First-principles data

Crystal, Symmetry, Case, Theory, Remark, ΔE_sub [eV]
La2SiO5, P21/c, "Fe substituting for Si, 1 in 4", r2SCAN+rVV10, doubtful: it includes the strain energy of another functional's geometry, 5.8
MgLi₃, Pm3̄m, "Hg replacing Li (HgLi), on 1 of 24 sublattice sites", PET-OMat-S (machine-learned potential), -, -0.9
ilmenite cadmium metastannate, R3̄, "In replacing Cd (InCd), on 1 of 8 sublattice sites", r2SCAN+D3(BJ)-ATM, -, -0.2
fergusonite LuNbO4, C2/c, "S substituting for O (3-fold site), 1 in 16", r2SCAN+D3(BJ)-ATM, -, 4.4
Sr₂GeS₄, P2₁/m, "Ca replacing Sr (CaSr) (site 2 of 2), on 1 of 8 sublattice sites", PET-OMat-S+D3(BJ) (machine-learned potential), -, 0.5
ZrInTe, P4/nmm, "P replacing Te (PTe), on 1 of 8 sublattice sites", HSE, -, 0.4
Zn₂Si₂As₃Sb, C2, "Sn replacing Sb (SnSb), on 1 of 4 sublattice sites", GGA-PBEsol, -, 0.7
CaPdAl₆, P4/mmm, "Cu replacing Pd (CuPd), on 1 of 4 sublattice sites", r2SCAN+SOC, doubtful: it includes the strain energy of another functional's geometry, 1.5